First-principles data

r2SCAN+rVV10 on rescaled rev-vdW-DF2 geometries run on Pd in place of one Mo atom 0.7 Å below the stepped Mo(321) surface (remark: the same calculation in rev-vdW-DF2 missed its lab check on pure metals) finished: substitution energy of Pd for Mo relative to bulk Pd and bulk Mo = -0.13 eV, solute segregation energy (zero at the corresponding site 4.0 Å deep, negative where this site is more stable) = -1.04 eV
BEEF-vdW on rescaled rev-vdW-DF2 geometries run on S_Ni defect 3.3 Å beneath the Ni/Si-terminated (010) surface of NiSi, lattice parameters b < a < c (remark: the same calculation in rev-vdW-DF2 missed its lab check on pure metals) finished: substitution energy E_sub with μ_S = E(H2S) − E(H2) in the gas phase and μ_Ni from FM bulk Ni = 3.13 eV, solute segregation energy (zero at the corresponding site 5.0 Å deep, negative where this site is more stable) = -0.21 eV
rev-vdW-DF2 run on Ga_Ni in FM Ni(100) (site depth 1.7 Å) (remark: this method missed its lab check on pure metals) finished: substitutional formation energy E_f (μ_Ga from gaseous GaH3 minus 3/2 H2, μ_Ni from ferromagnetic solid Ni) = -2.46 eV, solute segregation energy (zero at the corresponding site 5.2 Å deep, negative where this site is more stable) = 0.07 eV
BEEF-vdW on rescaled rev-vdW-DF2 geometries run on one Pt_Ti substitutional defect at 4.2 Å depth under the TiN(100) surface (remark: the same calculation in rev-vdW-DF2 missed its lab check on pure metals) finished: substitution energy of Pt for Ti relative to bulk Pt and bulk Ti = 7.27 eV
PBEsol on r2SCAN geometries run on Nb atom occupying an Pd site in amorphous Pd80Si20, arithmetic mean over sites (remark: not checked against measurements; a learned potential made the glass) finished: substitution energy relative to bulk Nb and bulk Pd = -0.04 eV
PBEsol on r2SCAN geometries run on Bi atom occupying an Mo site in amorphous MoN, arithmetic mean over sites (remark: not checked against measurements; a learned potential made the glass) finished: substitution energy relative to bulk Bi and bulk Mo = 4.18 eV
RPBE on rescaled rev-vdW-DF2 geometries run on one niobium atom replacing silicon 2.1 Å into CsCl-type RuSi from the (110) facet terminated by ruthenium and silicon (remark: the same calculation in rev-vdW-DF2 missed its lab check on pure metals) finished: substitution energy of Nb for Si relative to bulk Nb and bulk Si = 0.25 eV, solute segregation energy (zero at the corresponding site 4.2 Å deep, negative where this site is more stable) = -0.35 eV
BEEF-vdW on rescaled rev-vdW-DF2 geometries run on Rh substituting for one Al atom at a depth of 4.3 Å in Al/Rh-terminated RhAl(110) (remark: the same calculation in rev-vdW-DF2 missed its lab check on pure metals) finished: substitution energy of Rh for Al relative to bulk Rh and bulk Al = 2.95 eV
BEEF-vdW on rescaled rev-vdW-DF2 geometries run on tetragonal MoSi2(110) surface (Mo/Si-terminated) containing one Ta-on-Si point defect at a depth of 2.3 Å (remark: the same calculation in rev-vdW-DF2 missed its lab check on pure metals) finished: substitution energy of Ta for Si relative to bulk Ta and bulk Si = 1.75 eV, solute segregation energy (zero at the corresponding site 4.5 Å deep, negative where this site is more stable) = -0.45 eV
rev-vdW-DF2 run on Si/Ti-terminated (131) surface of C54-structured TiSi2 containing one Hf-on-Si point defect at a depth of 4.6 Å, lattice parameters a < b < c (remark: this method missed its lab check on pure metals) finished: substitution energy of Hf for Si relative to bulk Hf and bulk Si = 1.19 eV
RPBE on rescaled rev-vdW-DF2 geometries run on Al-terminated NiAl(100) surface with one Al atom at 2.9 Å depth replaced by Ta (remark: the same calculation in rev-vdW-DF2 missed its lab check on pure metals; the clean slab may be magnetic) finished: substitution energy of Ta for Al relative to bulk Ta and bulk Al = 1.25 eV
PBEsol on r2SCAN geometries run on Hf atom occupying an Ta site in amorphous Ta39Al14N47, arithmetic mean over sites (remark: not checked against measurements; a learned potential made the glass) finished: substitution energy relative to bulk Hf and bulk Ta = -0.88 eV
rev-vdW-DF2 run on Sn_Ti in Ti5Si3(0001) (Si/Ti-terminated, site depth 3.8 Å) (remark: this method missed its lab check on pure metals) finished: substitutional energy of Sn at the Ti site (reference states: crystalline α-Sn and Ti) = 2.72 eV
RPBE on rescaled rev-vdW-DF2 geometries run on Si-terminated TaSi2(10-12) surface with one Si atom at 0.4 Å depth replaced by Rh (remark: the same calculation in rev-vdW-DF2 missed its lab check on pure metals) finished: substitution energy of Rh for Si relative to bulk Rh and bulk Si = 0.52 eV, solute segregation energy (zero at the corresponding site 4.2 Å deep, negative where this site is more stable) = -0.54 eV
PBEsol on r2SCAN geometries run on K atom occupying an Ta site in amorphous Ir45Ta55, arithmetic mean over sites (remark: not checked against measurements; a learned potential made the glass; only 2 sites gave a value) finished: substitution energy relative to bulk K and bulk Ta = 5.98 eV
PBEsol on r2SCAN geometries run on Mg on Ti's site in amorphous Ti35Al15N50, mean over sites (remark: not checked against measurements; a learned potential made the glass) finished: substitution energy relative to bulk Mg and bulk Ti = 1.32 eV
RPBE on r2SCAN geometries run on Mg atom occupying an Ti site in amorphous Ti38B25N37, arithmetic mean over sites (remark: not checked against measurements; a learned potential made the glass) finished: substitution energy relative to bulk Mg and bulk Ti = 1.44 eV
r2SCAN+rVV10 on rescaled rev-vdW-DF2 geometries run on Zr substituting for one Ru atom in the first layer of the Ru(10-11) surface (remark: the same calculation in rev-vdW-DF2 missed its lab check on pure metals) finished: substitution energy of Zr for Ru relative to bulk Zr and bulk Ru = -2.00 eV, solute segregation energy (zero at the corresponding site 4.4 Å deep, negative where this site is more stable) = -1.55 eV
BEEF-vdW on rescaled rev-vdW-DF2 geometries run on Ir in place of one Rh atom 5.2 Å below the Rh(110) surface (remark: the same calculation in rev-vdW-DF2 missed its lab check on pure metals) finished: substitution energy of Ir for Rh relative to bulk Ir and bulk Rh = -0.04 eV
r2SCAN+rVV10 on rescaled rev-vdW-DF2 geometries run on Mg in place of one Zr atom 1.1 Å below the Si-terminated ZrSi2(021) surface, axes c < a < b (remark: the same calculation in rev-vdW-DF2 missed its lab check on pure metals) finished: substitution energy of Mg for Zr relative to bulk Mg and bulk Zr = 2.34 eV, solute segregation energy (zero at the corresponding site 4.6 Å deep, negative where this site is more stable) = -0.88 eV
RPBE on rescaled rev-vdW-DF2 geometries run on Ti_Ta in ε-TaN(10-11) (N termination, site depth 0.9 Å) (remark: the same calculation in rev-vdW-DF2 missed its lab check on pure metals) finished: substitution energy of Ti for Ta relative to bulk Ti and bulk Ta = -0.76 eV, solute segregation energy (zero at the corresponding site 3.3 Å deep, negative where this site is more stable) = -0.05 eV
BEEF-vdW on rescaled rev-vdW-DF2 geometries run on substitutional Zr impurity at a lattice site 1.2 Å beneath the (110) surface of Cu (remark: the same calculation in rev-vdW-DF2 missed its lab check on pure metals) finished: substitution energy of Zr for Cu relative to bulk Zr and bulk Cu = 0.22 eV, solute segregation energy (zero at the corresponding site 3.7 Å deep, negative where this site is more stable) = -0.23 eV
r2SCAN+rVV10 on rescaled rev-vdW-DF2 geometries run on one palladium atom incorporated on the cobalt sublattice of CoSi2 at 0.7 Å below the silicon-terminated (111) face (remark: the same calculation in rev-vdW-DF2 missed its lab check on pure metals; the thin clean slab is slightly more stable with its upper planes slid) finished: Pd_Co defect formation energy (μ_Pd from solid Pd, μ_Co from ferromagnetic bulk Co) = -0.10 eV, solute segregation energy (zero at the corresponding site 3.8 Å deep, negative where this site is more stable) = -0.62 eV
RPBE on r2SCAN geometries run on La atom occupying an Ni site in amorphous Ni60Nb40, arithmetic mean over sites (remark: not checked against measurements; a learned potential made the glass; only 2 sites gave a value) finished: substitution energy relative to bulk La and bulk Ni = 2.50 eV